Simulation summary

| crystal | symmetry | system | functional | result |
|---|---|---|---|---|
| YMnIr | Imma | (110) surface | r²SCAN | work function Φ 3.52 eV |
| Cd3Se2S | Cmc21 | - | the study of doping limits (r2SCAN+rVV10, against HSE06's band edges) | n-type Fermi-level pinning position below the conduction band edge -0.83 eV; p-type Fermi level limit above E_v -0.17 eV; max(n-type doping limit below CBM, p-type doping limit above VBM) -0.17 eV |